r²SCAN predicts that GeIrPtSi (No. 99) (remark: doubtful: it includes the strain energy of another functional's geometry) has a formation energy from the elements of -0.40 eV per atom. RPBE gives ordered TaW1.5Mo0.5 (No. 35) (remark: doubtful: it includes the strain energy of another functional's geometry) a formation energy from the elements of -0.01 eV per atom. PET-OMat-S (machine-learned potential) gives ordered Ge2.5Si0.5N4 (No. 216) a formation energy from the elements of -0.12 eV per atom. DFT-LDA predicts that SeSn (No. 194) (remark: doubtful: it includes the strain energy of another functional's geometry) has a formation energy from the elements of -0.34 eV per atom. When SeSn (Pnma) is measured, the formation enthalpy is -86.4 kJ/mol.